With HSE06 ΔSCF on r²SCAN geometries, we obtain for a K-for-Ga substitution (KGa) in β-gallium oxide (charge -2, on the Ga site with 6 O at 1.94 to 2.07 Å, atom: Ga with 4 O at 1.76 to 1.87 Å, 3.4 Å from the defect) (remark: such values missed their lab check, which had only other elements) a gallium 2p core-electron binding energy minus its value at the same site in the defect-free lattice of -0.92 eV and a ΔE_B(Ga 2p) relative to the perfect-crystal Ga site average of -0.87 eV.

Calculations on Ni thermal ALD on Ni(111) with Ni(acac)2 as precursor, NH₃ as first co-reactant and H₂ as second co-reactant (doses: 10 Pa for 2 s then 100 Pa for 10 s then 100 Pa for 10 s, with 5 s purges, acac: acetylacetonate) with a mean-field microkinetic model on rev-vdW-DF2 (worse than guessing on published processes) (remark: this model missed its lab check; may miss an oxide, with no Hubbard U; the model has no sink for the precursor's carbon, so any that stays limits growth; self-limited growth) yield a net Ni GPC at 300 °C of 1.6 atoms/nm² and a net Ni GPC at 400 °C of 1.6 atoms/nm².

With HSE06-D3(BJ)//r²SCAN+rVV10 with a ωB97M-V cluster correction, we obtain for the reaction O-SiH3* + MeOH → O-SiH2(OMe)* + H2 (co-reactant's ligand exchange; following O-H* + SiH3(NiPr2) → O-SiH3* + HNiPr2; the grafted Si is bonded to one O of the surface) on OH-terminated α-cristobalite SiO₂(101) with 4.9 OH nm⁻² as single silanols (1.63 nm² supercell) (remark: r2SCAN+rVV10 missed its lab check on barriers; a higher saddle may lie on the way) an activation energy E_a measured from the adsorbed state of 1.62 eV, a ΔE‡ relative to separated reactants of 0.87 eV and a reverse energy barrier from the product state before desorption of 2.19 eV.

Calculations on Os on Ti's site in tetragonal SrTiO3 (space group I4/mcm) (charge +3, spin 1/2, about C1 symmetry, nucleus: O with 2 Ti at 1.89 to 2.02 Å and 4 Sr at 2.74 to 2.78 Å, 4.35 Å from the atom with the most spin) with DFT-HSE06 (remark: some of the distortion may be the host's own) yield an a_iso(¹⁷O) of -1.18 MHz, a uniaxial hyperfine constant b of the oxygen-17 nucleus (A∥ = a + 2b) of -1.23 MHz, a ¹⁷O quadrupole coupling constant of -0.98 MHz, a nuclear quadrupole coupling asymmetry η of 0.31, a net spin within the atom's Voronoi cell of 0.007 electrons and a spin-up minus spin-down p occupation in the atom's PAW sphere of 0.006 electrons.

Calculations on Si on P's site in InAlP2 (space group P-4m2) with DD-RSH-CAM (remark: this method missed its lab check on levels) yield an emission bandwidth at 300 K for electron capture by a center of charge 0 of 0.31 eV.

Calculations on a C atom (bonded to 2 H, C and S) of intact adsorbed EtSH on hydroxylated wurtzite ZnO(0001) surface with 5.6 OH per nm² in bridge sites (θ = 0.92 nm⁻²) with PBEsol ΔSCF on r²SCAN+rVV10 geometries (remark: not checked against measurements; the slab has an unscreened polarization field; at best metastable, as a reacted form is lower; a bond of the surface opens) yield a ΔE_B(C 1s) vs. C bonded to 2 H, C and S in the free CH3CH2SH molecule of -2.22 eV.

Calculations on a Mg–Ti defect pair (MgHf–TiHf) in monoclinic hafnium oxide (space group P2₁/c, monoclinic) (spin state with total moment 0 μB for defect charge 0 and 1 μB for defect charge -1, metastable form of the defect at charge 0) with DFT-HSE06 (remark: may be a broken-symmetry spin state; one charge is never the lowest (negative U); the carrier changes its orbital on the way; the host also self-traps holes; from an extrapolated curve; such barriers missed their lab check, and real ones can be far lower) yield a ΔE_b for hole capture, q = -1 (classical, from potential energy curves along the configuration coordinate) of 0.06 eV and a Marcus activation energy for hole capture by the defect in charge state -1 of 0.06 eV.

With r²SCAN+rVV10, we obtain for the etch step *SnF + *O + HF(g) + H2O(g) → *SnF-F + *O-H + H2O(g), where F is shared with Sn and Sn (HF splitting its H-F bond over SnF and O, with H2O as the proton's relay) on fluorinated rutile SnO₂(110) (4.7 terminal F/nm², 4.7 bridging F/nm²) (1.29 nm² surface cell) (remark: sensitive to the slab's thickness; the saddle covers only a later part of the step) a change in activation energy on including zero-point energy, with the barrier taken from the path's initial configuration of 0.02 eV and a zero-point energy correction to the transition-state energy, relative to the separated reactants of 0.22 eV.

With r²SCAN on r²SCAN+rVV10 geometries, we obtain for an N atom (in C11H24N3Zr; bonded to 2 C and Zr; N-C 1.44 to 1.45 Å, N-Zr 2.11 Å) of reacted ZrCp(NMe2)3 (turned into C11H24N3Zr (with H from the slab, on O)) on hydroxyl-covered anatase TiO₂(001) with a terminal OH density of 4.7 × 10¹⁴ cm⁻² (θ = 0.78 nm⁻²) (remark: the real surface's full reconstruction is left out; other products may be lower) a Bader atomic charge q(N) in the electronic ground state of -1.27 e, a q_Bader(N) with the core hole (hole charge included) of -1.21 e and a ΔN_Bader of the adsorbate (core-hole state minus ground state, overestimates charge transfer) of 0.11.

With RPBE//rev-vdW-DF2, we obtain for Mo(321) slab with a MoO₃ adsorbate layer (surface cell area 1.11 nm²) (remark: not checked against measurements; at best metastable in rev-vdW-DF2) a mean adsorption energy per adsorbate at 5.4 per nm² (negative values mean binding) of -4.76 eV.

With rev-vdW-DF2, we obtain for the reaction cyclo[C(CC)CHCHCHCH]* → cyclo[C(CC)CCHCHCH]* + H* on Al/Ru-terminated RuAl(110) a C-H bond length in the transition state (breaking bond) of 1.59 angstrom, a ν‡ (magnitude of the imaginary frequency, fixed slab) of 869 cm⁻¹, a total net Bader charge of the adsorbed species in the TS geometry of -1.48 e and a zero-point energy contribution to the forward activation barrier of -0.14 eV.

With rev-vdW-DF2, we obtain for the reaction COH* → OH* + C* on Si-terminated ZrSi2(021) (axes c < a < b) a C-O bond length in the transition state (breaking bond) of 1.74 angstrom, a ν‡ (magnitude of the imaginary frequency, fixed slab) of 286 cm⁻¹, a total net Bader charge of the adsorbed species in the TS geometry of -2.21 e and a zero-point energy contribution to the forward activation barrier of -0.02 eV.

Calculations on the etch step (*N)2(*NH)Si(OH) + HF(g) + NH3(g) → (*N)2(*NH)SiF + H2O(g) + NH3(g) (HF replacing OH, with NH3 as the proton's relay) on β-Si3N4(0001) with 6.0 OH and 6.0 NH per nm² (1.50 nm² cell) with RPBE//r²SCAN+rVV10 (remark: r2SCAN+rVV10 missed its lab check on barriers; a higher saddle may lie on the way; a lower path may exist; a proton is already shared or passed in the adsorbed state; the saddle covers only a later part of the step; the surface is metastable, as it has a lower form) yield an E_a (from the adsorbed state) of 1.56 eV.

With r²SCAN on HSE06 geometries, we obtain for C on Si's site next to N on C's site in 4H-SiC (space group P63mc) (4H polytype, charge 0, spin 1/2, on the hexagonal site of C and the quasi-cubic site of Si, about Cs symmetry, nucleus: C with 1 C at 1.57 Å and 3 Si at 1.91 to 1.93 Å, 1.57 Å from the atom with the most spin) (remark: in a test radical the isotropic part was over 25% off the all-electron value) a ¹³C Fermi contact term a of -19.5 MHz and a b(¹³C) (where A∥ = a + 2b) of 1.18 MHz.

With r²SCAN+rVV10, we obtain for a t-ZrO₂ (112) slab in vacuum (P42/nmc, 8 cation layers) (hkl in the 3.6 × 3.6 × 5.2 Å cell setting, 3 H₂O/37 Å² adsorbed on each face) (remark: this method missed its lab check; the bare film is only metastable; it may have no barrier to the lower form; only metastable) a ΔE_ads per H₂O vs. the bare slab (exothermic if negative) of -1.609 eV.

Calculations on gaseous IrHCl (name: chlorohydridoiridium) with binary-encounter-Bethe (BEB) theory on G0W0 levels//ωB97X-D3(BJ) (remark: not checked against measurements) yield a maximum total electron-impact ionization cross section of 11.4 Å² and an electron energy E_max at peak ionization cross section of 68 eV.

With r²SCAN with a full core hole, we obtain for an O atom (neighbours Ga at 1.80 Å (which has 4 O), Ga at 1.86 Å (5 O), In at 2.33 Å (6 O); 2.6 Å from the defect) at an O vacancy (charge 0; the missing O was bonded to 3 Ga; nearest metals Ga at 1.6 Å, Ga at 2.0 Å, Ga at 2.1 Å, In at 3.3 Å and Ga at 3.4 Å) in amorphous InGaO_x (In/Ga = 1/2) (remark: such values missed their lab check; a learned potential made the glass; includes a lasting rearrangement of the glass) a shift in the O K-edge absorption threshold with respect to the same atom without the defect of -0.39 eV and an O K-edge absorption centroid shift relative to the same atom without the defect of -0.38 eV.

Calculations on a Pd interstitial (Pdᵢ) in wurtzite beryllium oxide with r²SCAN with HSE06 band edges (remark: a lower state may be missing; such peaks were too low in GaN) yield a vertical emission energy for radiative electron capture by the +1 state of 4.09 eV.

Calculations on an H atom (of a hydroxyl; nearest O at 0.969 and 2.19 Å; its O has Ga at 2.24 Å (which has 6 O), In at 2.26 Å (5 O), In at 2.28 Å (6 O)) at interstitial H (charge -1; as a hydroxyl; nearest metals Ga at 2.4 Å, In at 2.6 Å, In at 2.7 Å, In at 2.8 Å and In at 2.9 Å) in amorphous In-Ga oxide (In:Ga = 3:1) with HSE06 on r²SCAN geometries (remark: such values missed their lab check, which had only other elements; a learned potential made the glass; metals trap two of the electrons, and in HSE06 such forms are almost never as stable as charge +1; includes a lasting rearrangement of the glass) yield a C_Q(²H) of 0.288 MHz and an asymmetry parameter of the nuclear quadrupole interaction of 0.03.

Calculations on an additional Rh atom in phosphosilicate glass (PSG) containing one P atom for every eight Si atoms (defect charge 0, ensemble average over cells) with HSE06 on r²SCAN geometries (remark: not checked against measurements; the glass is a bond-switching model) yield a migration barrier over 10 Å from the lowest-energy site of 1.51 eV.

Calculations on Ge diffusion by exchange with a vacancy in vanadium nitride (space group P-6m2, hexagonal) (on the V sublattice, in a pair with one V vacancy) with DFT-r2SCAN (remark: this method missed its lab check; a structure wasn't relaxed in its final electronic state) yield an extrinsic diffusion activation energy (fixed vacancy concentration) of 2.09 eV.

Calculations on interstitial Ga in NiSi2 (space group Fm-3m) with PBEsol on r²SCAN geometries (remark: not checked against measurements; it pushes an atom of Si off its site) yield a solution energy of Ga relative to bulk Ga of 3.67 eV.

With r²SCAN on HSE06 geometries, we obtain for Be on C's site next to Mg on C's site in C (space group Fd-3m) (charge -1, spin 1/2, about Cs symmetry, nucleus: C with 3 C at 1.49 to 1.51 Å and 1 Mg at 1.94 Å, 2.83 Å from the atom with the most spin, mean of 2 alike) a net spin within the atom's Voronoi cell of 0.104 electrons.

With r²SCAN ΔSCF on HSE06 geometries, we obtain for an N atom (bonded to 1 Al at 1.90 Å and 3 Ga at 1.94 to 1.98 Å; 3.2 Å from the defect's centre; 6.0 Å into the Al0.25Ga0.75N from the interface at the Ga face (0001) of GaN) at an N vacancy (charge +1; 6.1 Å into the Al0.25Ga0.75N from the interface at the Ga face (0001) of GaN) in a stack of fully strained Al₀.₂₅Ga₀.₇₅N on (0001) GaN (remark: atoms' shifts narrowly missed their lab check; one small model of the interface; the alloy is an ordered stand-in) a ΔBE (N 1s, same atom, with defect minus without) of 0.39 eV.